Calculated properties

compound & case & theory & remark & N 1s XPS binding energy referred to the vacuum level of the surface before adsorption and calibrated to a single measured peak [eV] \\
\hline
(101) surface of α-cristobalite SiO₂ with a single-silanol density of 4.9 nm⁻² & N atom (in C8H22HfN3; bonded to 2 C and Hf; one of 2 alike) of the adsorbed product of the step O-Hf(NEt2)3* + NH3 → O-Hf(NH2)(NEt2)2* + HNEt2 (earlier: Hf(NEt2)4 binds at O-H and loses NEt2 as HNEt2), adsorbed at a surface density of 0.61 × 10¹⁴ per cm² & PBEsol ΔSCF on r2SCAN+rVV10 geometries & its lab check passed, but had no case like this; the product may have lower forms & 402.89 \\